First-principles data

Crystal, Space group, Theory, Result, experimental value
Dy5SnSe4, I4/m, "r2SCAN+rVV10, quasi-harmonic to first order", average linear thermal expansion coefficient from 300 to 1000 K calculated with r2SCAN 11.7 ppm/K; r2SCAN thermal pressure coefficient at 300 K 2.72 MPa/K; r2SCAN-calculated mean Grüneisen constant at 300 K 1.66; average linear CTE at 300 K (r2SCAN) 11.3 ppm/K, -
rhombohedral Sb, R-3m, "r2SCAN+rVV10, quasi-harmonic to first order", average linear thermal expansion coefficient from 300 to 1000 K calculated with r2SCAN 11.8 ppm/K; r2SCAN thermal pressure coefficient at 300 K 1.23 MPa/K; r2SCAN-calculated mean Grüneisen constant at 300 K 0.93; mean linear thermal expansivity at 300 K calculated with r2SCAN including London dispersion 11.87 ppm/K, "Grüneisen parameter = 0.84 (298 K), linear thermal expansion coefficient = 10.5 10⁻⁶/K (rhombohedral, 293 K)"
LiSn4Se8, F-43m, "r2SCAN+rVV10, quasi-harmonic to first order", average linear thermal expansion coefficient from 300 to 1000 K calculated with r2SCAN 13.7 ppm/K; r2SCAN thermal pressure coefficient at 300 K 1.64 MPa/K; r2SCAN-calculated mean Grüneisen constant at 300 K 1.07; average linear CTE at 300 K (r2SCAN) 12.9 ppm/K, -
Dy3SnSe2, Immm, "r2SCAN+rVV10, quasi-harmonic to first order", average linear thermal expansion coefficient from 300 to 1000 K calculated with r2SCAN 11.3 ppm/K; r2SCAN thermal pressure coefficient at 300 K 2.45 MPa/K; r2SCAN-calculated mean Grüneisen constant at 300 K 1.55; average linear CTE at 300 K (r2SCAN) 11.0 ppm/K, -
BeTe, F-43m, "r2SCAN+rVV10, quasi-harmonic to first order", average linear thermal expansion coefficient from 300 to 1000 K calculated with r2SCAN 9.7 ppm/K; r2SCAN thermal pressure coefficient at 300 K 1.43 MPa/K; r2SCAN-calculated mean Grüneisen constant at 300 K 0.94; average linear CTE at 300 K (r2SCAN) 8.0 ppm/K, "linear thermal expansion coefficient = 7.66 10⁻⁶/K (zinc blende, 300 K)"
SrZn2Sb2, P-3m1, "r2SCAN+rVV10, quasi-harmonic to first order", average linear thermal expansion coefficient from 300 to 1000 K calculated with r2SCAN 14.1 ppm/K; r2SCAN thermal pressure coefficient at 300 K 2.03 MPa/K; r2SCAN-calculated mean Grüneisen constant at 300 K 1.35; mean linear thermal expansivity at 300 K calculated with r2SCAN including London dispersion 13.74 ppm/K, -
BiSb, R3m, "r2SCAN+rVV10, quasi-harmonic to first order", average linear thermal expansion coefficient from 300 to 1000 K calculated with r2SCAN 12.2 ppm/K; r2SCAN thermal pressure coefficient at 300 K 1.20 MPa/K; average Grüneisen parameter at 300 K from dispersion-corrected r2SCAN 0.981; average linear CTE at 300 K (r2SCAN) 12.2 ppm/K, -
CuGeAsTe, R3m, "r2SCAN+rVV10, quasi-harmonic to first order", average linear thermal expansion coefficient from 300 to 1000 K calculated with r2SCAN 8.4 ppm/K; r2SCAN thermal pressure coefficient at 300 K 1.51 MPa/K; r2SCAN-calculated mean Grüneisen constant at 300 K 0.92; average linear CTE at 300 K (r2SCAN) 7.8 ppm/K; axial thermal expansivity along a at T = 300 K from r²SCAN 7.4 ppm/K; axial thermal expansivity along b at T = 300 K from r²SCAN 7.4 ppm/K, -
Sc4GeTe4, C2/m, "r2SCAN+rVV10, quasi-harmonic to first order", average linear thermal expansion coefficient from 300 to 1000 K calculated with r2SCAN 12.4 ppm/K; r2SCAN thermal pressure coefficient at 300 K 1.83 MPa/K; r2SCAN-calculated mean Grüneisen constant at 300 K 1.23; average linear CTE at 300 K (r2SCAN) 12.1 ppm/K; axial thermal expansivity along a at T = 300 K from r²SCAN 12.0 ppm/K; axial thermal expansivity along b at T = 300 K from r²SCAN 12.4 ppm/K, -